Calculated properties

C2Hf3Se2Zr (#156) was studied in r2SCAN, where its formation energy equals -1.33 eV/atom.

Within r2SCAN, MgMoPd6 (#123) is found to have a formation energy of -0.29 eV/atom.

Within r2SCAN, Fe6Ge6Li (#191) is found to have a formation energy of -0.10 eV/atom.

Within r2SCAN, Fe4Co8GaSi3 (R-3m) is found to have a formation energy of -0.39 eV/atom.

Within r2SCAN, GaIr2Zn (#123) is found to have a formation energy of -0.39 eV/atom.

Ca3O12PuTi4 (#6) was studied in r²SCAN+U, where its formation energy equals -3.44 eV/atom.

Au6Pd2Y (#12) was studied in r2SCAN, where its formation energy equals -0.40 eV/atom.

Within r²SCAN+rVV10, CrRb2S6U2 (#12) is found to have a formation energy of -1.56 eV/atom.

C26H26S2 (#2) was studied in r²SCAN+rVV10, where its formation energy equals -0.06 eV/atom.

C2H10CeCl3O3 (#2) was studied in r²SCAN+rVV10, where its formation energy equals -1.08 eV/atom.

FeGeSc (#139) was studied in r2SCAN, where its formation energy equals -0.55 eV/atom.

Within r²SCAN+rVV10, CsRbS (#129) is found to have a formation energy of -1.24 eV/atom.

Au5CaGa2 (#71) was studied in r2SCAN, where its formation energy equals -0.39 eV/atom.

Ce2Li3NaSe6 (#12) was studied in r2SCAN, where its formation energy equals -1.62 eV/atom.

Within r²SCAN+rVV10, K3LiTe6Zr2 (#12) is found to have a formation energy of -1.20 eV/atom.

Co4FeZn (#65) was studied in r2SCAN, where its formation energy equals -0.05 eV/atom.